tetragonal MgLa$_{3}$ (space group No. 139); r2SCAN; electric field gradient (EFG) V$_{zz}$ at magnesium nuclei: 0.09 ×10²¹ V/m²; asymmetry parameter η of the Mg EFG tensor: 0.00; magnitude of the Mg quadrupole coupling constant: 0.423 MHz; maximum magnesium nuclear quadrupole resonance (NQR) frequency: 0.127 MHz
tetragonal ordered Zr$_{0.5}$Ti$_{0.5}$Mn (space group No. 123); r2SCAN; electric field gradient (EFG) V$_{zz}$ at zirconium nuclei: -6.40 ×10²¹ V/m²; asymmetry parameter η of the Zr EFG tensor: 0.00; magnitude of the Zr quadrupole coupling constant: 27.2 MHz; maximum zirconium nuclear quadrupole resonance (NQR) frequency: 8.17 MHz; electric field gradient (EFG) V$_{zz}$ at titanium nuclei: 1.88 ×10²¹ V/m²; asymmetry parameter η of the Ti EFG tensor: 0.00